orthorhombic InPt2Sb (#57) by DFT (r2SCAN) -> mass per unit volume 12.73 g cm⁻³, energy relative to competing phases 14 meV atom⁻¹, cohesive energy per atom 4.64 eV/atom, DOS at the Fermi level 0.38 per eV per atom
BaMg2Sb2 (P-3m1) by r2SCAN+rVV10 -> low-frequency dielectric constant 14
rhombohedral Sr2TiO6Te (#146) by r2SCAN with independent particles and HSE06's gap, at long wavelengths -> zero-frequency birefringence at the independent-particle level 0.149, index of refraction n(λ → ∞) at the independent-particle level 2.11
tetragonal HgMgBa (#129) by DFT-PBEsol -> logarithmic average phonon frequency ω_log 6.8 meV, London magnetic penetration depth of the defect-free crystal 60 nm, clean-limit coherence length 1647 nm, electron–phonon coupling constant times mean square phonon energy 51 meV²